First-principles data

crystal, symmetry, case, method, remark, result
MoInO4, Cmmm, "(010) surface, 13.6 Å film", rVV10, -, magnetization M 0.14 μB per atom
CSi10Sn, "Pm, #6", "P atom occupying a Si lattice site (P_Si) (site 10 of 10), 1 in 40", r²SCAN, -, cell length a 6.584 Å; b 3.777 Å; c-axis length 9.252 Å; average distance from the impurity site to the 4 nearest atoms 2.304 Å; change in average atomic volume -0.348 %
CMo2Pt, "P-3m1, #164", "(10-10) surface plane, 10.0 Å film", v2-sregTM, -, "near-Fermi-level density of states (DOS, window half-width ≈ 0.2 eV) 0.692 states/eV per atom"
As2Ba9BiO3, "P-3m1, #164", -, GGA-PBEsol, -, "near-Fermi-level density of states (DOS, window half-width ≈ 0.4 eV) 0.494 states/eV per atom"
AsAuTe, "Cm, #8", -, HSE, -, "near-Fermi-level density of states (DOS, window half-width ≈ 0.2 eV) 0.247 states/eV per atom; average v_F 7.659 10⁵ m/s"
Ag2S4SnTi, "Pmn21, #31", -, HSE, -, atomic volume 24.4 Å^3/atom
BiIrSc, "F-43m, #216", "(110) surface plane, 9.0 Å film", vdW-DF3-opt1, -, workfunction 4.13 eV
RuRh4Al5, P4/mmm, "Ag substituting for Ru, 1 in 4", HSE03, -, "near-Fermi-level density of states (DOS, window half-width ≈ 0.4 eV) 0.181 states/eV per atom"
cerium gallate, "Pnma, #62", "(001) surface plane, 8.1 Å film", GGA-PBEsol, -, average nearest-neighbor distance 2.007 Å; slab thickness between the outermost nuclei 7.272 Å; shortest interatomic distance d_min 1.893 Å
IrMo3Pt2, "P2/m, #10", "(100) surface plane, 4.9 Å film", v2-sregTM, -, "near-Fermi-level density of states (DOS, window half-width ≈ 0.2 eV) 0.804 states/eV per atom"
stannite CdCu2SnTe4, -, "Fe atom occupying a Cd lattice site (Fe_Cd), 1 in 4", r²SCAN, "doubtful: the moment doesn't fit the electron count, so bands are partly filled on this k-mesh", total spin magnetic moment of the cell 3.852 μ_B; largest local spin magnetic moment μ_spin 3.357 μ_B
Au3GaSn, "P21/m, #11", "(001) surface plane, 8.6 Å film", r2SCAN+SOC, doubtful: it includes the strain energy of another functional's geometry, surface formation energy 0.63 J/m²
Al3As2B3P4, "Cm, #8", "Cd atom occupying an Al lattice site (Cd_Al) (site 1 of 3), 1 in 6", r²SCAN, -, calculated energy of the lowest unoccupied state relative to the highest occupied state 0.000 eV
K2IrO4, C2/m, "neutral O vacancy (next to 1 Ir), 28-atom cell, from the pure elements", r2SCAN+D3(BJ)-ATM, doubtful: it includes the strain energy of another functional's geometry, formation energy E_f 1.72 eV
Sn3PO4F3, P1, "N substituting for O (1-fold site), 1 in 12", r2SCAN+rVV10, -, substitution energy 4.30 eV
AsBaCdF, "P4/nmm, #129", "(100) surface plane, 10.9 Å film", WC, doubtful: it includes the strain energy of another functional's geometry, surface formation energy 0.76 J/m²
HfTiGe, I4/mmm, "neutral Ge-on-Hf antisite, 30-atom cell, from the pure elements", MACE-MPA-0 (machine-learned potential), -, formation energy E_f 2.75 eV
Mg3Zn4O7, Imm2, "Ca substituting for Mg (site 2 of 2), 1 in 6", HSE, doubtful: it includes the strain energy of another functional's geometry, substitution energy 0.10 eV
Pd5Pt, "C2/m, #12", -, MACE-MPA-0 (machine-learned potential), -, B_0 163 GPa
HoIS, "Pmmn, #59", "sheet, 1 layer", HSE06+D3(BJ), -, magnetization M 1.33 μB per atom
NTaTi, "P3m1, #156", "C atom occupying a N lattice site (C_N), 1 in 9", MACE-MPA-0 (machine-learned potential), -, substitution energy 1.38 eV
C5MoSi3Ti, "P3m1, #156", "Bi atom occupying a Ti lattice site (Bi_Ti), 1 in 4", r²SCAN, -, "near-Fermi-level density of states (DOS, window half-width ≈ 0.4 eV) 0.275 states/eV per atom"
Cr3Sn, "Pm-3n, #223", -, HSE, -, calculated bandgap energy 0.00 eV
As4Ca3Zn2, "C2/m, #12", "In atom occupying a Zn lattice site (In_Zn), 1 in 8", mBEEF, -, "near-Fermi-level density of states (DOS, window half-width ≈ 0.4 eV) 0.091 states/eV per atom"